formula; case; theory; remark; result
GaP (F-43m) with 6.25% of the Ga atoms replaced by Cd (1.5×10²¹ cm⁻³); periodic array of neutral dopants, at the undoped r2SCAN lattice, no spin-orbit coupling; TASK on r²SCAN geometries; not checked against measurements; Fermi level below the valence band edge (undoped host with as many holes in jellium) 0.353 eV
2H-MoSe2 (space group P63/mmc) with Sb replacing 1% of the Se atoms (3.2×10²⁰ cm⁻³); bulk layered crystal, periodic array of neutral dopants, at the undoped r2SCAN+rVV10 lattice, no spin-orbit coupling; TASK on r²SCAN+rVV10 geometries; not checked against measurements; "Fermi level below the valence band edge 0.169 eV; Fermi level below the conduction band edge 1.359 eV"
AlAs (F-43m) with Be on 1.56% of the Al sites (3.4×10²⁰ cm⁻³); periodic array of neutral dopants, at the undoped r2SCAN lattice, no spin-orbit coupling; TASK on r²SCAN geometries; not checked against measurements; "Fermi level below the valence band edge (undoped host with as many holes in rigid bands) 0.091 eV; density of states at the Fermi level (undoped host with as many holes in rigid bands) 5.6e+21 per eV per cm³"
Si-substituted AlSb (F-43m, 1.56% Si occupancy on the Sb site, 2.7×10²⁰ cm⁻³); periodic array of neutral dopants, at the undoped r2SCAN+rVV10 lattice, no spin-orbit coupling; r2SCAN; not checked against measurements; Fermi level below the valence band edge (undoped host with as many holes in jellium) 0.110 eV
Ge-substituted GaP (F-43m, 1.56% Ge occupancy on the P site, 3.9×10²⁰ cm⁻³); periodic array of neutral dopants, at the undoped r2SCAN lattice, no spin-orbit coupling; TASK on r²SCAN geometries; not checked against measurements; Fermi level below the valence band edge (undoped host with as many holes in jellium) 0.145 eV
InAlP2 (P-4m2) doped with zinc to 6.8×10²⁰ cm⁻³ (6.25% of the aluminum sites); ordered alloy, periodic array of neutral dopants, at the undoped r2SCAN lattice, no spin-orbit coupling; r2SCAN; not checked against measurements; "Fermi level below the valence band edge (undoped host with as many holes in rigid bands) 0.213 eV; density of states at the Fermi level (undoped host with as many holes in rigid bands) 6.8e+21 per eV per cm³"
BP (F-43m) with 6.25% of the P atoms replaced by C (2.7×10²¹ cm⁻³); periodic array of neutral dopants, at the undoped r2SCAN lattice, no spin-orbit coupling; HSE06 on r²SCAN geometries; not checked against measurements; "Fermi level below the valence band edge 0.575 eV; Fermi level below the conduction band edge 2.464 eV"
GaSb (F-43m) with 6.25% of the Ga atoms replaced by Zn (1.1×10²¹ cm⁻³); periodic array of neutral dopants, at the undoped r2SCAN+rVV10 lattice, no spin-orbit coupling; r2SCAN; not checked against measurements; "Fermi level below the valence band edge (undoped host with as many holes in rigid bands) 0.388 eV; density of states at the Fermi level (undoped host with as many holes in rigid bands) 4.8e+21 per eV per cm³"
Li-substituted ZnSe (F-43m, 1.56% Li occupancy on the Zn site, 3.4×10²⁰ cm⁻³); periodic array of neutral dopants, at the undoped r2SCAN lattice, no spin-orbit coupling; LAK on r²SCAN geometries; not checked against measurements; Fermi level below the valence band edge (undoped host with as many holes in jellium) 0.089 eV
2H-WSe2 (space group P63/mmc) with Zr replacing 4.17% of the W atoms (6.7×10²⁰ cm⁻³); bulk layered crystal, periodic array of neutral dopants, at the undoped r2SCAN+rVV10 lattice, no spin-orbit coupling; LAK on r²SCAN+rVV10 geometries; "not checked against measurements; the sampled k-points may miss some valleys"; Fermi level below the valence band edge (undoped host with as many holes in jellium) 0.406 eV